Calculated properties

Compound	Space group	Case	Method	Remark	Result
SmN	Fm$\bar{3}$m, cubic	-	DFT (r2SCAN)	has imaginary modes; may be too low, without LO-TO splitting	maximum phonon frequency 562 cm-1
HfTi2N3	Immm	-	DFT (r2SCAN)	-	enthalpy of formation -1.9 eV atom⁻¹
Ba$_{4}$RhAuZn$_{2}$	P$\bar{6}$m2, hexagonal	-	PBEsol + SOC	-	total e–ph coupling constant 0.17; proportion of the total e-ph coupling strength λ carried by the three lowest-lying branches 25 %; SC transition temperature (Tc) 0.00 K; anisotropic T$_{c}$ 0.00 K; renormalized Sommerfeld coefficient γ$_{0}$(1 + λ$_{ep}$) 8.2 mJ/(K² mol of formula units); N_↑(E$_{F}$) + N_↓(E$_{F}$) 0.37 per eV per atom
K3FeO3	C2/m	-	hybrid DFT (HSE06)	-	high-frequency dielectric constant ε$_{∞}$ 2.86; real part of the refractive index 1.69; birefringence Δn 0.145; below-bandgap Fresnel reflectance 0.066; electronic polarizability 11.4 Å³ per formula unit
Ba$_{3}$SrCa$_{2}$W$_{2}$O$_{12}$	P1, triclinic	-	DFT (r2SCAN)	-	mean polar LO phonon energy 61 meV
Sc11Ge10	I4/mmm	-	DFT (r2SCAN)	-	one-dimensional rms displacement of Sc atoms at 0 K 0.047 angstrom; one-dimensional rms displacement of Ge atoms at 0 K 0.042 angstrom
Hg$_{2}$ZnSe$_{3}$	Cc, monoclinic	-	HSE06 + SOC	-	σ$_{3}$/τ (undoped, 300 K) 0.00011 ×10¹⁸ per Ω m s; σ$_{3}$/τ (undoped, 600 K) 0.033 ×10¹⁸ per Ω m s; σ$_{3}$/τ (undoped, 900 K) 0.26 ×10¹⁸ per Ω m s
monoclinic Ba$_{2}$MgSi$_{2}$O$_{7}$	-	-	DFT (r2SCAN)	-	maximum polar-mode LO frequency ω$_{LO}$ 1054 cm-1
ErS$_{2}$	P4/nmm, tetragonal	n-type carriers	r2SCAN + SOC	The undoped crystal's own electrons and holes change the coefficient by 10 μV/K or more up to 10²¹ per cm³ at 300 K, up to 10²¹ at 600 K and up to 10²¹ at 900 K, and the second set's often at heavier doping and lower temperature too. Those values, of which some even have their sign reversed, hang on the overlap, and on giving electrons and holes the same relaxation time. r2SCAN can close a real gap	Seebeck coefficient (1e+18 cm⁻³ doping, 900 K) 1 μV/K; Seebeck coefficient (1e+19 cm⁻³ doping, 900 K) 1 μV/K; Seebeck coefficient (1e+20 cm⁻³ doping, 900 K) 1 μV/K; Seebeck coefficient (1e+21 cm⁻³ doping, 900 K) 2 μV/K
HgCdTe$_{2}$	Cm, monoclinic	holes	HSE06 + SOC	-	Seebeck coefficient (1e+18 cm⁻³ doping, 900 K) -9 μV/K; Seebeck coefficient (1e+19 cm⁻³ doping, 900 K) 374 μV/K; Seebeck coefficient (1e+20 cm⁻³ doping, 900 K) 211 μV/K; Seebeck coefficient (1e+21 cm⁻³ doping, 900 K) 76 μV/K
IrP$_{2}$O$_{7}$	P$\bar{1}$, triclinic	-	DFT (r2SCAN)	-	one-dimensional rms displacement of Ir atoms at 0 K 0.026 angstrom; one-dimensional rms displacement of P atoms at 0 K 0.039 angstrom; one-dimensional rms displacement of O atoms at 0 K 0.057 angstrom
NdPS	Pnma	-	DFT (r2SCAN)	-	centroid of the Nd-projected phonon DOS 118 cm-1; centroid of the P-projected phonon DOS 266 cm-1; centroid of the S-projected phonon DOS 242 cm-1
HfGeO4	I41/amd	at 300 K	DFT (r2SCAN)	-	phonon frequency below which 50% of the heat is carried 75 cm-1; phonon frequency below which 90% of the heat is carried 206 cm-1
MgZr(SO$_{4}$)$_{3}$	R3c, rhombohedral	-	DFT (r2SCAN)	has imaginary modes	most imaginary phonon frequency -26 cm-1; maximum phonon frequency 1378 cm-1
GaMo4S8	F-43m	-	DFT (r2SCAN)	has imaginary modes; without LO-TO splitting	highest-frequency Γ mode without LO–TO splitting 471 cm-1
Mg$_{3}$SeS$_{2}$	Cc, monoclinic	holes	r2SCAN + SOC	-	Seebeck coefficient (1e+18 cm⁻³ doping, 900 K) 790 μV/K; Seebeck coefficient (1e+19 cm⁻³ doping, 900 K) 592 μV/K; Seebeck coefficient (1e+20 cm⁻³ doping, 900 K) 394 μV/K; Seebeck coefficient (1e+21 cm⁻³ doping, 900 K) 201 μV/K
C49-TiSi$_{2}$	-	-	DFT (r2SCAN)	-	a-axis thermal pressure coefficient at 300 K 4.2 MPa/K; ∂P$_{b}$/∂T at constant strain at 300 K 3.2 MPa/K; ∂P$_{c}$/∂T at constant strain at 300 K 3.7 MPa/K
Si(PO$_{4}$)(OH)	C2/c, monoclinic	n-type carriers	HSE06 + SOC	-	Seebeck coefficient (1e+18 cm⁻³ doping, 600 K) -489 μV/K; Seebeck coefficient (1e+19 cm⁻³ doping, 600 K) -294 μV/K; Seebeck coefficient (1e+20 cm⁻³ doping, 600 K) -121 μV/K
Na2Se2	P63/mmc	-	HSE06 + SOC	-	intrinsic Seebeck coefficient at 900 K with DOS scattering -706 μV/K
Ca$_{4}$AsPO	I4mm, tetragonal	-	r2SCAN + SOC	-	electrical conductivity per relaxation time σ/τ of the undoped material at 900 K 0.00030 ×10¹⁸ per Ω m s
Ba2BiTaO6	R-3	holes	r2SCAN + SOC	-	Seebeck coefficient (1e+18 cm⁻³ doping, 600 K) 597 μV/K; Seebeck coefficient (1e+19 cm⁻³ doping, 600 K) 400 μV/K; Seebeck coefficient (1e+20 cm⁻³ doping, 600 K) 214 μV/K; Seebeck coefficient (1e+21 cm⁻³ doping, 600 K) 82 μV/K
hexagonal BaI$_{2}$	-	-	r2SCAN+rVV10	-	vibrational Helmholtz free energy at 50 K 10 meV/atom; vibrational Helmholtz free energy at 100 K -1 meV/atom; vibrational Helmholtz free energy at 200 K -39 meV/atom; vibrational Helmholtz free energy at 298 K -90 meV/atom; vibrational Helmholtz free energy at 600 K -290 meV/atom; vibrational Helmholtz free energy at 1000 K -616 meV/atom
ScHBrCl	P6$_{3}$mc, hexagonal	at 300 K	r2SCAN+rVV10	-	lattice thermal conductivity 9.8 W/(m K); κ$_{L}$ (isotopically pure) 10 W/(m K); lattice thermal conductivity at a grain size of 100 nm 6.8 W/(m K); thermal diffusivity α (lattice only) 5.8 mm²/s; ρc_v 1.69 MJ/(m³ K); mode-heat-capacity-weighted average anharmonic linewidth as a percentage of frequency 1.1
triclinic hilgardite (Ca$_{2}$B$_{5}$O$_{9}$Cl·H$_{2}$O)	P1, triclinic	n-type carriers	r2SCAN + SOC	-	Seebeck coefficient (1e+18 cm⁻³ doping, 300 K) -425 μV/K; Seebeck coefficient (1e+19 cm⁻³ doping, 300 K) -233 μV/K; Seebeck coefficient (1e+20 cm⁻³ doping, 300 K) -80 μV/K